First-principles data

formula; symmetry; system; theory; formation energy [eV]
TiV₂O₄; Fd-3m, #227; neutral vanadium-site vacancy (v_V), V-rich limit; r2SCAN+U; 1.5
CuAu₆In₂; P4₂/mnm, #136; neutral indium-site vacancy (VIn), In-rich limit; r²SCAN; 0.9